DFT results

* triclinic ZnCuAgSiTeSe₃ (P1): r2SCAN+D4 energy relative to the composition-weighted average of AgCuZnSiSe₄ and AgCuZnSiTe₄ in their I4̄ forms 11.35 meV atom⁻¹